DFT results

We ran one-shot HSE06 on r2SCAN+rVV10 orbitals and geometries on a free-standing (101) film of 8 cation layers cut from polar orthorhombic (Pca21) ZrO2 (polar axis c, with 3 × (O replaced by NH) on each face per 37 Å² cell, faces named by its polarization as cut) (remark: not checked against measurements) and found that its energy of the parent bulk crystal relative to the bulk monoclinic (P21/c) phase is 62.4 meV per cation. When an isolated slab with 5 metal-atom layers built from bulk ferroelectric Pca21 HfO2 in the (111) orientation (polar c axis, 2 O replaced with F (2 F per O) on each face of a 45 Å² surface cell) is calculated with LDA on r2SCAN+rVV10 geometries (remark: not checked against measurements), the energy of the parent bulk crystal relative to the bulk monoclinic (P21/c) phase is 48.6 meV per cation. When a free-standing (110) slab of tetragonal (P42/nmc) Hf0.5Zr0.5O2 with 6 cation layers (2 HCl adsorbed on each side of the slab per 26 Å² cell, Hf and Zr on alternating planes, indexed to a 3.6 × 3.6 × 5.2 Å bulk cell) is calculated with PBEsol on r2SCAN+rVV10 geometries (remark: not checked against measurements), the energy of the parent bulk crystal relative to the bulk monoclinic (P21/c) phase is 106.6 meV per cation.